Calculated properties

[r2SCAN] HfSnS4 (space group P-3m1), Bi substituting for Hf, 1 in 4 (remark: doubtful: it includes the strain energy of another functional's geometry): substitution energy = 5.56 eV
[PBEsol] Mg2CdZnTe4 (space group P1), neutral Mg-on-Zn antisite (site 2 of 2), 32-atom cell: calculated largest Eg near the Fermi energy = 1.387 eV, calculated E_gap (HOMO-LUMO) = 1.387 eV